Calculated properties

reactant-complex minimum on the gas-phase potential energy surface for the protolysis NbF₅ + CH₃C(O)OH → Nb(CH₃C(O)O)F₄ + HF, singlet
functional: ωB97X-D3(BJ)
Nb–F distance (bond broken in the reaction): 1.94 Å
Nb–F Mayer BO (bond cleaved in the reaction): 0.71
H–O distance (bond broken in the reaction): 0.99 Å
H–O Mayer BO (bond cleaved in the reaction): 0.89
Nb–O distance (bond formed in the reaction): 2.20 Å
Mayer bond index of the Nb-O bond that the reaction creates: 0.36